Simulation summary

| Crystal | Space group | System | Method | Remark | Result |
|---|---|---|---|---|---|
| adsorbed gold cluster of 4 atoms on clean RuAl(110) | - | best structure from the search, no reaction with the substrate | RPBE | the same calculation in r2SCAN+rVV10 missed its lab check; a larger cell may hold a lower, longer shape | Eb = [n E_adatom/slab − E_cluster/slab − (n − 1) E_slab]/n 0.07 eV; detachment energy of one atom to an isolated adatom 0.09 eV; energy per atom relative to the bulk metal -0.30 eV; average energy per atom needed to remove all atoms of the cluster from the surface to vacuum as free atoms 2.75 eV; ΔE of fission into supported clusters of size 2 and 2 0.17 eV |
| MgO (magnesia) | - | N_O-N_O pair, charge -1, spin 1/2, about D2h symmetry, nucleus: Mg with 5 O at 2.11 to 2.13 Å and 1 N at 2.12 Å, 2.12 Å from the atom with the most spin, mean of 4 alike | r²SCAN on HSE06 geometries | - | ²⁵Mg quadrupolar coupling constant CQ -4.17 MHz; local spin population from Voronoi analysis 0.014 electrons |
| α-Ga2O3 | R-3c | Co on Ga's site, in the growth that favours it most, with chemical potentials relative to the elements of -1.77 eV for Co and -3.53 eV for Ga | r²SCAN with HSE06 band edges | not checked against measurements | E_f(q = +2, EF = E_VBM) -1.94 eV; E_f(q = +1, EF = E_VBM) -1.11 eV; E_f(q = 0, EF = E_VBM) 0.42 eV; E_f(q = -1, EF = E_VBM) 3.73 eV; midgap formation energy 0.42 eV |
| N2H4 adsorbed on α-cristobalite SiO2(101) with 4.9 F per nm² | - | coverage 0.61 per nm², intact | r²SCAN+rVV10 | - | Q_Bader(adsorbate), net 0.07 e; vacuum level shift ΔE_vac due to adsorption -0.94 eV |
| Si (silicon) | - | Bi_Si-S_Si pair, charge 0, spin 1/2, about Cs symmetry, nucleus: Si with 4 Si at 2.35 to 2.37 Å, 3.73 Å from the atom with the most spin, mean of 2 alike | PBEsol on HSE06 geometries | probably depends on the cell's size | local spin population from Voronoi analysis 0.014 electrons |
| HfO₂(1̄11) (monoclinic, hydroxylated, terminal OH 2.3/nm², bridging OH 2.3/nm²) | - | those unreacted O-H bonds that were held in place (3 per cell) around the step O-H* + HfBr4 → O-HfBr3* + HBr, supercell cross-section 1.3 nm² | finite-field PBEsol | not checked against measurements; the product may have lower forms; each bond is taken as a local mode | summed IR stretch intensity (after the step, E ⊥ surface) 51 km/mol |
| Ru(Me-amd)2(CO)2 adsorbed on Ru(0001) precovered with 15.7 Zn per nm² | - | 1.59 nm² cell, Me-amd: N,N'-dimethylacetamidinate | RPBE//rev-vdW-DF2 | the same calculation in rev-vdW-DF2 missed its lab check on clean surfaces; the clean surface was searched harder than the layer; it binds differently on the clean surface | change in adsorption energy relative to the clean surface (positive = weaker binding) 1.14 eV |
| Ta₄₅N₃₀O₂₅ with an amorphous structure | - | prepared by melt quenching, static atoms | LDA + Kubo-Greenwood on PBEsol geometries | the same calculation in r2SCAN missed its lab check on glasses; the true value may be far higher, owing to localization; a learned potential made the glass | ρ0 494 micro-ohm cm |
| wurtzite AlN | P63mc | Ga on Al's site next to a vacancy of N, net spin 0 μB at charge +3 and 1 μB at charge +2 | DFT-r2SCAN | such barriers missed their lab check, and real ones can be far lower | classical hole capture barrier at charge +2 from the configuration coordinate diagram 0.18 eV; Marcus barrier height for hole trapping at the defect with charge +2 0.18 eV |
| CH₄ adsorbed on the clean GaSb(110) surface | - | coverage 0.63 × 10¹⁴ cm⁻², molecular state | HSE06-D3//r²SCAN+rVV10 | the same calculation in r2SCAN+rVV10 missed its lab check | adsorption energy, defined as E(adsorbate/surface) − E(surface) − E(free adsorbate) -0.23 eV |
| cubic yttrium(III) oxide | Ia3̄, cubic | Co_Y defect, Y site with 6 O ligands, mean bond length 2.28 Å, net spin moment 6 μB when the charge is +2 and 5 μB when it is +1, metastable geometry at charge +1 | DD-r²SCAN | the same atoms are lower as another defect; the spin is unsure; a lower electronic state was found; the host also self-traps holes; such values missed their lab check | vertical transition energy for radiative hole capture, initial charge state +1 0.18 eV; vertical hole photoionization energy of the defect in charge state +2 2.73 eV |
| amorphous InGaO_x (In/Ga = 1/5) | - | O atom (neighbours Ga at 1.85 Å (which has 4 O), Ga at 1.88 Å (3 O), Ga at 1.90 Å (5 O); 2.54 Å from the defect) at an O vacancy holding one H (charge 0; as H on metal; the missing O was bonded to 4 Ga; nearest metals Ga at 1.9 Å, Ga at 2.1 Å, Ga at 2.5 Å, Ga at 2.5 Å and Ga at 2.6 Å) | DFT-r2SCAN | a learned potential made the glass; it may ionize in a larger cell; this form is never the stable one in HSE06 | s-orbital spin population in the atom's PAW sphere 0.009 electrons; p-orbital spin population in the atom's PAW sphere 0.035 electrons |
| RhCl(CO)₂* → RhCl(CO)* + CO* on Rh(111) precovered with 11.9 Al atoms/nm² | - | cell cross-section 1.01 nm^2 | harmonic transition-state theory on rev-vdW-DF2 | this method missed its lab check on clean surfaces' barriers; a bond is so stretched that an adsorbate may be little more than its pieces; an adsorbed state may be short-lived; it may split as it lands; the search may have missed a lower arrangement of the layer; may be too fast, as any rise to the separated fragments isn't counted | log10 k_fwd (s⁻¹) at 200 °C 5.5; log10 k_fwd (s⁻¹) at 300 °C 6.8; log10 k_fwd (s⁻¹) at 400 °C 7.7 |
| TiSi₂ (titanium disilicide) | Fddd, orthorhombic | free-standing 0.62 nm thick (010) film, a < b < c, 9 atomic layers thick, both surfaces Si-terminated and cut 0.72 Å above the next Ti layer, ordered N adlayer of 4.9 atoms/nm² on the top surface, transport along [101̄] at 300 K | PBEsol on rescaled r²SCAN geometries | not checked against measurements; partly reconstructed from the ideal cut | Sharvin conductance per unit width with EF shifted by -0.2 eV 2.26 G₀/nm; Sharvin conductance per unit width with EF shifted by -0.1 eV 2.00 G₀/nm; Sharvin conductance per unit width with EF shifted by +0.1 eV 3.19 G₀/nm; Sharvin conductance per unit width with EF shifted by +0.2 eV 2.83 G₀/nm |
| single tungsten adatom at an A-type step, with its square microfacet, on Ir(111) | - | - | transition-state theory on RPBE with r²SCAN+rVV10's prefactor | the same calculation in r2SCAN+rVV10 missed its lab check on barriers; the prefactor is assumed, and may be tenfold off | step-edge exchange rate per path for adatom descent at 25 °C 970 s⁻¹; step-edge exchange rate per path for adatom descent at 100 °C 79000 s⁻¹; step-edge exchange rate per path for adatom descent at 250 °C 1.2e+07 s⁻¹; step-edge exchange rate per path for adatom descent at 400 °C 1.9e+08 s⁻¹ |
| Si-Si scission of Si(OH)₃-SiH₂PH₂ by HF₂⁻, aqueous phase, P:Si cluster model | - | 3 additional explicit water molecules, 1 M etchant, associative mechanism | PBE0-D3(BJ)/SMD//B3LYP-D4 | this method missed its lab check | ΔGRC relative to isolated reactants (T = 25 °C) 7.7 kJ mol⁻¹; activation free energy ΔG‡ from the isolated reactants to TS1 at 25 °C (H transfer with formation of the Si-F bond) 51.6 kJ mol⁻¹; ΔG for forming the first intermediate, an adduct, from the separate reactants at 25 °C 38.1 kJ mol⁻¹; G(TS2) − G(separated reactants) for the Si–Si bond-breaking step at 25 °C 58.3 kJ mol⁻¹; relative Gibbs energy ΔG of INT2 (bond cleaved, incoming group bound to the central atom, 25 °C, separated reactants as zero) 27.4 kJ mol⁻¹; relative Gibbs energy of the post-reaction complex (25 °C, separated reactants as zero) -93.9 kJ mol⁻¹ |
| SiH₃Cl* → SiH₂Cl* + H* over Si-terminated NbSi₂(101̄2) in the presence of 7.8 CH₃O per nm² | - | cell cross-section 1.53 nm^2 | optB88-vdW//rev-vdW-DF2 | the same calculation in rev-vdW-DF2 missed its lab check on clean surfaces' barriers; the surface itself rearranges; an adsorbed state may be short-lived; it may split as it lands; the layer rearranges into a higher form than its reference, and a lower one may exist; the barrier may be far too high, as the top wasn't joined to the reactant; no saddle, as the path falls straight to the products | energy barrier of the proposed pathway from the adsorbed reactant 0.96 eV |
| H-occupied O vacancy in amorphous In-W oxide with In:W = 14:1 | - | avg. over sites | DFT-r2SCAN | a learned potential made the glass; not checked against measurements; the RPA puts such levels lower in energy; single trapped electrons weren't searched, and may be lower in hybrids; some of its traps are shallow in r2SCAN, and may ionise in a larger cell; leaves out sites that trap nothing; at some sites another trap is over 1 eV lower | (-1/+1) transition level below the conduction band -1.35 eV; (+1/-1) charge transition level below the conduction band minimum, after any downhill hop in each charge state -1.42 eV |
| ferroelectric orthorhombic (Pca2_1) Hf₀.₅Zr₀.₅O₂(001) sandwiched between RuAl(110) electrodes under short-circuit conditions | - | 8 cation planes thick, ordered alloy, CsCl-type RuAl strained to fit the film, abrupt single-domain model, polarization counted from cubic fluorite, with 1/2 O removed and 1/2 N added for each outermost cation at its top interface, at the bottom electrode | r²SCAN+rVV10 | this method missed its lab check; includes any change in the interface's bonding | electron barrier change ΔΦn upon polarization switching (away from the electrode minus toward it) -0.02 eV; effective electrode screening length (λ_eff) -0.002 Å |
| SiH₄ on the Si-terminated CoSi₂(111) surface with a precoverage of 4.0 Cp per nm² | - | cell cross-section 1.49 nm^2 | r²SCAN+rVV10//rev-vdW-DF2 | the same calculation in rev-vdW-DF2 missed its lab check on clean surfaces; the layer has a lower arrangement that the search missed; the clean surface's cell may differ in width | change in adsorption energy relative to the clean surface (positive = weaker binding) -0.07 eV |
| rhombohedral Bi2Se3 | R-3m | Pd on Bi's site | r²SCAN+rVV10 with HSE06 band edges | this method missed its lab check | max. stable charge state q 1 e; lowest charge state that is stable -1 e |
| amorphous Ga-Zn oxide (Ga:Zn = 1:2) | - | O atom (bonded to 1 Ga and 2 Zn; 3.78 Å from the defect) at interstitial H (charge -1; as a hydroxyl; nearest metals Zn at 2.5 Å, Ga at 2.5 Å, Zn at 2.6 Å, Zn at 2.7 Å and Zn at 3.0 Å) | HSE06 on r²SCAN geometries | such values missed their lab check; a learned potential made the glass; metals trap two of the electrons, and in HSE06 such forms are almost never as stable as charge +1; includes a lasting rearrangement of the glass | ¹⁷O QCC (C_Q) 4.02 MHz |
| amorphous mixed oxide of indium, gallium and zinc in the atomic proportions 5:1:6 | - | O atom (bonded to 3 In and 1 Ga; 3.90 Å from the defect) at an O vacancy with one H 2.4 Å away (charge -1; as H on metal; the missing O was bonded to 1 In and 2 Zn; the metals nearest to the vacant site are Zn at 1.5 Å, Zn at 1.6 Å, In at 2.4 Å, Zn at 2.8 Å and Zn at 2.9 Å) | LAK on r²SCAN geometries | such values missed their lab check; a learned potential made the glass; it may ionize in a larger cell; metals trap two of the electrons, and in HSE06 such forms are almost never as stable as charge +1; the sign means little, as η is near 1 | ¹⁷O QCC (C_Q) -1.93 MHz |
| a 3-atom Mg cluster on bare tetragonal W2N(001), of the β-Mo2N type | - | lowest form found, unreacted with the surface | RPBE | the same calculation in r2SCAN+rVV10 missed its lab check; the surface is metastable, as it has a lower form | Eb = [n E_adatom/slab − E_cluster/slab − (n − 1) E_slab]/n 0.22 eV; detachment energy of one atom to an isolated adatom 0.40 eV; energy per atom relative to the bulk metal -0.31 eV; average energy per atom needed to remove all atoms of the cluster from the surface to vacuum as free atoms 1.65 eV |
| hexafluoroacetylacetone (enol) adsorbed on Ge(100)-(2×1), with one OH and one H on each dimer, and every OH on the same side of the row | - | coverage 0.78 per nm², intact | RPBE-D3//r²SCAN+rVV10 | not checked against measurements; at best metastable, as a reacted form is lower in r2SCAN+rVV10 | adsorption energy, defined as E(adsorbate/surface) − E(surface) − E(free adsorbate) -0.50 eV |
| GaN (gallium(III) nitride) | - | Ir_Ga defect, charge +2, atom: Ir with 4 N at 1.93 to 1.98 Å, part of the defect | HSE06 ΔSCF on r²SCAN geometries | such values missed their lab check, which had only other elements; the frozen core may make Ir's shifts too large | ΔEB(Ir 4f) relative to Ir_i (q = +1) 3.26 eV |
| interstitial O near the Ge(001)/HfO₂ interface | - | 0.5 Å into the Ge from interface 1, the upper (001) face of Ge against HfO2, bonded to 2 Ge at charge +2, bonded to 1 Ge + 1 Hf at charge -2, Fermi level at the VBM of Ge, against O2 molecules | DFT-r2SCAN | one site in one model; includes a wider rearrangement of the stack; not converged with the cell's size; not checked against measurements | formation energy (q = +1) -2.98 eV; formation energy (q = 0) -3.20 eV |
| AlCl₃ adsorbed on (110)-oriented, Al/Ni-terminated NiAl after prior adsorption of 8.5 CO per nm² | - | cell cross-section 0.94 nm^2 | r²SCAN+rVV10//rev-vdW-DF2 | the same calculation in rev-vdW-DF2 missed its lab check on clean surfaces | energy of adsorption (negative = exothermic) -0.79 eV |
| AlH3(N(CH3)3) adsorbed on Al-terminated D023-ZrAl3(110) | - | - | RPBE//rev-vdW-DF2 | the same calculation in rev-vdW-DF2 missed its lab check; some starts fell apart, so it may be short-lived | energy of adsorption (negative = exothermic) -0.90 eV; ΔE_form (ref. Al(s), CH₄(g), NH₃(g), H₂(g)) 2.47 eV |
| rutile TiO2 | P42/mnm | Tc on Ti's site, charge +1, spin 1, about C2 symmetry, nucleus: Ti with 6 O at 1.91 to 2.07 Å, 3.63 Å from the atom with the most spin, mean of 2 alike | DD-PBE0 on HSE06 geometries | hardly checked against measurements for such a metal | isotropic HFCC of titanium-47 -1.79 MHz; A_dip(⁴⁷Ti) (A∥ = A_iso + 2A_dip) -0.30 MHz |
| Rh-doped Cu(110) (one substitutional dopant, site 2.5 Å below the surface) | - | - | r²SCAN+rVV10 on rescaled rev-vdW-DF2 geometries | the same calculation in rev-vdW-DF2 missed its lab check on pure metals | ΔE_sub (Rh from Rh(s), Cu to Cu(s)) 0.13 eV; E_seg (vs. equivalent site 3.7 Å deep, negative when this site is preferred) 0.20 eV |
| a-InGaZnO₄ surface at a coverage of 6.9 OH/nm² | - | those unreacted O-H bonds that were held in place (7 per cell) around the step O-AlMe(OiPr)* + H2O → O-Al(OH)(OiPr)* + CH4 (earlier: AlMe2(OiPr) monomer binds at O-H and loses Me as CH4), supercell cross-section 1.2 nm² | finite-field PBEsol | not checked against measurements; one small patch, and a learned potential made the glass; the product may have lower forms; each bond is taken as a local mode | summed IR stretch intensity (after the step, E ⊥ surface) 58 km/mol |